DFT results

At the r2SCAN meta-GGA level, the sulfur-nitrogen pair (S_N–N_i) in wurtzite gallium(III) nitride (space group P63mc) (charge 0, Cs symmetry, local vibrational mode: the 3rd highest of 4, an asymmetric Ga-S-Ga stretch, in a phonon gap) shows a mode kinetic energy fraction on the defect S of 0.60, a mode KE fraction on one Ga (2.15 Å from defect S) of 0.08, a mode KE fraction on one Ga (2.16 Å from defect S) of 0.07 and an angle between the c axis and the displacement of the defect S atom of 44 °.